{"compound": "InGaS2", "space_group": "R3m", "system": "Cd substituting for Ga, 1 in 7", "method": "PET-OMAD-S+D3(BJ) (machine-learned potential)", "substitution energy [eV]": 0.41}
{"compound": "GeO₈SiSn₂", "space_group": "P2", "system": "neutral Sn-on-Ge antisite, 48-site supercell, all Δμ = 0 relative to the elemental phases", "method": "GGA-PBEsol", "formation enthalpy [eV]": 0.66}
{"compound": "Zn3InSe3S", "space_group": "P4/mmm", "method": "r²SCAN", "ρ_calc [g/cm3]": 6.127, "nearest-neighbor distance averaged over all atoms [Å]": 2.667, "a-axis length [Å]": 5.428, "c lattice constant [Å]": 5.334, "mean bond length at the In site for 6-fold coordination [Å]": 2.698, "mean bond length at the Zn site for 6-fold coordination [Å]": 2.698}
{"compound": "HfS₂Te₂Zr", "space_group": "Pm", "system": "sheet, 1-layer slab", "method": "LDA", "electron work function [eV]": 4.94}
{"compound": "ordered Si₀.₅Ge₀.₅ (001)", "space_group": "Pmma", "system": "d_slab = 5.5 Å, hydrogen termination", "method": "HSEsol", "calculated min. direct gap [eV]": 2.659}
{"compound": "full-Heusler Ga₂IrLi (110)", "system": "film 4.3 angstroms in thickness", "method": "LDA", "electron work function [eV]": 3.95}
{"compound": "tetragonal Si₂Sr", "system": "neutral Si vacancy, cell size N_atoms = 30", "method": "GGA-PBE", "average DOS within approximately ±0.4 eV of the Fermi level [states/eV per atom]": 0.343}
{"compound": "Ca₂Pb₃Sb₂Sn", "space_group": "P-4m2", "method": "PET-OMat-S (machine-learned potential)", "volume [A^3/atom]": 29.4}
{"compound": "α-PbO2-type O₂Sn (010)", "system": "film 5.8 angstroms in thickness", "method": "revPBE+D3(BJ)", "ionization potential [eV]": 7.21, "experiment": "O2Sn (P42/mnm): ionisation energy = 8.6 eV"}
{"compound": "CaSe₂Te₂Y₂", "space_group": "P2/m", "system": "Bi atom occupying a Se lattice site, 1 in every 8 substituted", "method": "GGA-PBEsol", "a-axis length [Å]": 7.156, "cell length b [Å]": 4.281, "c lattice constant [Å]": 7.314, "average distance from the dopant site to its 4 nearest neighbors [Å]": 3.073, "volume change per atom [%]": 1.875}
{"compound": "RuNiGeSi", "space_group": "Pmn21", "method": "GGA-PBEsol", "remark": "without LO-TO splitting", "top zone-centre optical mode [cm-1]": 476}
{"compound": "O₃PbSn₂", "space_group": "P2₁/m", "system": "sheet, thickness of 2 layers", "method": "LDA", "electron affinity (EA) [eV]": 3.34}
{"compound": "CaMg₂O₈Sr", "space_group": "P-1", "method": "GGA-PBEsol", "ρ_calc [g/cm3]": 3.678, "nearest-neighbor distance averaged over all atoms [Å]": 1.720, "a-axis length [Å]": 5.028, "cell length b [Å]": 5.149, "c lattice constant [Å]": 5.307, "mean bond length at the Ca site for 6-fold coordination [Å]": 2.326}
{"compound": "LiSbZn (11-20)", "space_group": "P6₃mc", "system": "film 6.5 angstroms in thickness", "method": "GGA-PBEsol", "electron affinity (EA) [eV]": 4.17}
{"compound": "Al₄Ni₃ (001)", "space_group": "C2/m", "system": "film 4.6 angstroms in thickness", "method": "GGA-PBEsol", "electron work function [eV]": 4.44}
{"compound": "B2 MgSc", "space_group": "Pm-3m", "system": "(110) surface, 7.6 Å film", "method": "RPBE", "N(EF) [states/eV per atom]": 1.360}